DFT results

reaction Si2Cl6* → 2 SiCl3* on Ni/Si-terminated NiSi(111) precovered with 7.8 Ni per nm², surface cell area 1.16 nm² | harmonic transition-state theory on r²SCAN+rVV10//rev-vdW-DF2 (remark: the same calculation in rev-vdW-DF2 missed its lab check on clean surfaces' barriers; an adsorbed state may be short-lived; the path may rise further; only an estimate, as no saddle converged; may be too fast, as any rise to the separated fragments isn't counted) | log10 k_fwd (s⁻¹) at 200 °C: 13.0 | log10 k_fwd (s⁻¹) at 300 °C: 13.0 | log10 k_fwd (s⁻¹) at 400 °C: 12.9
reaction Ir(EtCp)(CO)2* → Ir(cyclo[C(CHCH3)CHCHCHCH])(CO)2* + H* on Ir(111) precovered with 1.9 (EtCp) per nm², surface cell area 1.61 nm² | harmonic transition-state theory on rev-vdW-DF2 (remark: this method missed its lab check on clean surfaces' barriers; an adsorbate's ring lies on the surface, and has nearly left its metal; may be too fast, as any rise to the separated fragments isn't counted) | log10 k_fwd (s⁻¹) at 200 °C: 9.6 | log10 k_fwd (s⁻¹) at 300 °C: 10.3 | log10 k_fwd (s⁻¹) at 400 °C: 10.7
dissociation of adsorbed SiHF3 into adsorbed SiHF2 and adsorbed F on the Si-terminated (021) surface of ZrSi2 (c < a < b setting) | harmonic transition-state theory on r²SCAN+rVV10//rev-vdW-DF2 (remark: the same calculation in rev-vdW-DF2 missed its lab check on barriers; DFT didn't follow the whole path) | log10 k_fwd (s⁻¹) at 200 °C: 6.8 | log10 k_fwd (s⁻¹) at 300 °C: 7.5 | log10 k_fwd (s⁻¹) at 400 °C: 8.0 | log10 of the reverse rate constant in s⁻¹ at 300 °C, per site at unit coverages: 1.4 | log10 of the reactive uptake coefficient per gas-surface collision at T = 300 °C: -5.7
HCHO* dissociation into CH2* + O* on the Ru(0001) surface at an acac coverage of 2.5 nm⁻², 1.59 nm² cell, acac: acetylacetonate | harmonic transition-state theory on r²SCAN+rVV10//rev-vdW-DF2 (remark: the same calculation in rev-vdW-DF2 missed its lab check on clean surfaces' barriers; the barrier may be too high, as the path starts above the reactants' lowest state) | log10 k_fwd (s⁻¹) at 200 °C: 3.7 | log10 k_fwd (s⁻¹) at 300 °C: 5.4 | log10 k_fwd (s⁻¹) at 400 °C: 6.6 | log10 of the reverse rate constant in s⁻¹ at 300 °C, per site at unit coverages: -5.1
the reaction Co(CH3N(CH3)CH2CHN(CH3)CH3)Cl2* → CoCl2* + CH3N(CH3)CH2CHN(CH3)CH3* on Si-terminated CoSi2(111) | harmonic transition-state theory on optB88-vdW//rev-vdW-DF2 (remark: the same calculation in rev-vdW-DF2 missed its lab check on barriers; a bond is so stretched that an adsorbate may be little more than its pieces) | log10 k_fwd (s⁻¹) at 200 °C: 12.6 | log10 k_fwd (s⁻¹) at 300 °C: 12.9 | log10 k_fwd (s⁻¹) at 400 °C: 13.1
the reaction N2H4* → 2 NH2* on Rh(211) precovered with 5.6 Cl per nm², 1.07 nm² cell | harmonic transition-state theory on r²SCAN+rVV10//rev-vdW-DF2 (remark: the same calculation in rev-vdW-DF2 missed its lab check on clean surfaces' barriers; the slab's lower magnetic state isn't used) | log10 k_fwd (s⁻¹) at 200 °C: 6.2 | log10 k_fwd (s⁻¹) at 300 °C: 7.7 | log10 k_fwd (s⁻¹) at 400 °C: 8.7 | log10 of the reverse rate constant in s⁻¹ at 300 °C, per site at unit coverages: -3.0
reaction H2* → 2 H* on Al-terminated γ-TiAl(110) precovered with 11.0 Cl per nm², surface cell area 1.37 nm² | harmonic transition-state theory on rev-vdW-DF2 (remark: this method missed its lab check on clean surfaces' barriers; the surface itself rearranges; the layer rearranges into a lower form than its reference; the layer has a lower arrangement that the search missed; the barrier may be too high, as the path starts above the reactants' lowest state; counts from the reactant's rearranged layer; the top may be too high, as its layer is in a higher form than the reactant's; may include a further rebuilding of the surface; the layer is metastable; the saddle is mainly another motion than the bond's breaking) | log10 k_fwd (s⁻¹) at 200 °C: -6.7 | log10 k_fwd (s⁻¹) at 300 °C: -3.7 | log10 k_fwd (s⁻¹) at 400 °C: -1.6
the reaction Hf(N(CH3)2)(NH2)(Cp)* + H* → Hf(NH2)(Cp)* + HN(CH3)2* on Hf/N-terminated HfN(100) | harmonic transition-state theory on optB88-vdW//rev-vdW-DF2 (remark: the same calculation in rev-vdW-DF2 missed its lab check on barriers; the saddle is only one stage's, and another may be higher; DFT didn't follow the whole path) | log10 of the forward rate constant in s⁻¹ at 200 °C, per site at unit coverages: -9.9 | log10 of the forward rate constant in s⁻¹ at 300 °C, per site at unit coverages: -5.8 | log10 of the forward rate constant in s⁻¹ at 400 °C, per site at unit coverages: -3.0 | log10 of the reverse rate constant in s⁻¹ at 300 °C, per site at unit coverages: 4.0
Ir(PF3)* → Ir* + PF3* on the Si-terminated IrSi(011) surface (b < a < c setting) with 16.5 Si nm⁻² preadsorbed, surface cell area 1.57 nm² | harmonic transition-state theory on optB88-vdW//rev-vdW-DF2 (remark: the same calculation in rev-vdW-DF2 missed its lab check on clean surfaces' barriers; the surface itself rearranges; the layer rearranges into a higher form than its reference, and a lower one may exist; only an estimate, as no saddle converged) | log10 k_fwd (s⁻¹) at 200 °C: 0.2 | log10 k_fwd (s⁻¹) at 300 °C: 2.6 | log10 k_fwd (s⁻¹) at 400 °C: 4.3
NiN_ads → Ni_ads + N_ads on NiAl(100), Al-terminated | harmonic transition-state theory on RPBE//rev-vdW-DF2 | log10 k_fwd (s⁻¹) at 200 °C: 10.4 | log10 k_fwd (s⁻¹) at 300 °C: 10.8 | log10 k_fwd (s⁻¹) at 400 °C: 11.1 | log10 of the reverse rate constant in s⁻¹ at 300 °C, per site at unit coverages: 2.7
the reaction MoO2(acac)2* + O* → MoO2(CH3C(O)CHC(CH2)O)(acac)* + OH* on Mo(321), acac: acetylacetonate | harmonic transition-state theory on r²SCAN+rVV10//rev-vdW-DF2 (remark: the same calculation in rev-vdW-DF2 missed its lab check on barriers; the barrier may be far too high, as the path may not begin at the reactant's lowest pose) | log10 of the forward rate constant in s⁻¹ at 200 °C, per site at unit coverages: -4.2 | log10 of the forward rate constant in s⁻¹ at 300 °C, per site at unit coverages: -1.5 | log10 of the forward rate constant in s⁻¹ at 400 °C, per site at unit coverages: 0.4 | log10 of the reverse rate constant in s⁻¹ at 300 °C, per site at unit coverages: -7.7
AlClI2* → AlI2* + Cl* on Al/Cu-terminated θ-CuAl2(101) | harmonic transition-state theory on RPBE//rev-vdW-DF2 | log10 k_fwd (s⁻¹) at 200 °C: 10.5 | log10 k_fwd (s⁻¹) at 300 °C: 10.9 | log10 k_fwd (s⁻¹) at 400 °C: 11.1 | log10 of the reverse rate constant in s⁻¹ at 300 °C, per site at unit coverages: 11.4 | log10 of the reactive uptake coefficient per gas-surface collision at T = 300 °C: 0.0
reaction Co(iPr-amd)2* → Co(CH3CH(CH2)NC(CH3)NCH(CH3)CH3)(iPr-amd)* + H* on Co/Si-terminated CoSi(100) precovered with 5.1 Cl per nm², 1.56 nm² cell, iPr-amd: N,N'-diisopropylacetamidinate | harmonic transition-state theory on optB88-vdW//rev-vdW-DF2 (remark: the same calculation in rev-vdW-DF2 missed its lab check on clean surfaces' barriers; includes a transfer of charge that depends on the cell, and is probably overstated; the surface itself rearranges; the layer rearranges into a higher form than its reference, and a lower one may exist; may be too fast, as any rise to the separated fragments isn't counted) | log10 k_fwd (s⁻¹) at 200 °C: -7.5 | log10 k_fwd (s⁻¹) at 300 °C: -4.9 | log10 k_fwd (s⁻¹) at 400 °C: -3.1
elementary step CH2CHC* → CHCHC* + H* on D0₂₃-type ZrAl3(110) with Al termination | harmonic transition-state theory on RPBE//rev-vdW-DF2 | log10 k_fwd (s⁻¹) at 200 °C: -2.0 | log10 k_fwd (s⁻¹) at 300 °C: 0.6 | log10 k_fwd (s⁻¹) at 400 °C: 2.4 | log10 of the reverse rate constant in s⁻¹ at 300 °C, per site at unit coverages: 0.8
*CH3C(CH3)NCHCH2 → *CH3C(CH3)NCHCH + *H on Ni2Al3(10-11) (Al-terminated) | harmonic transition-state theory on RPBE//rev-vdW-DF2 | log10 k_fwd (s⁻¹) at 200 °C: 0.7 | log10 k_fwd (s⁻¹) at 300 °C: 2.9 | log10 k_fwd (s⁻¹) at 400 °C: 4.5 | log10 of the reverse rate constant in s⁻¹ at 300 °C, per site at unit coverages: 4.2 | log10 of the reactive uptake coefficient per gas-surface collision at T = 300 °C: -3.3
reaction C6H6* → cyclo[CCHCHCHCHCH]* + H* on Mo/Si-terminated tetragonal MoSi2(110) | harmonic transition-state theory on RPBE//rev-vdW-DF2 (remark: the reactant is unbound in this method, so this means little) | log10 k_fwd (s⁻¹) at 200 °C: 0.7 | log10 k_fwd (s⁻¹) at 300 °C: 2.6 | log10 k_fwd (s⁻¹) at 400 °C: 3.9